Simulation summary

Task: estimate the hybrid DFT (HSE06) result for substitutional sulfur paired with a monovacancy in germanium (at the measured lattice, charge +1, spin 1/2, about Cs symmetry, nucleus: Ge with 4 Ge at 2.44 to 2.47 Å, 4.19 Å from the atom with the most spin, mean of 2 alike) (remark: probably depends on the cell's size; sensitive to the k-mesh; rough, as it's sensitive to the k-mesh; the isotropic part lacks core polarization).
Answer: principal ⁷³Ge hyperfine value (smallest in size) -3.67 MHz, principal ⁷³Ge hyperfine value (middle in size) -3.94 MHz and principal ⁷³Ge hyperfine value (largest in size) -11.2 MHz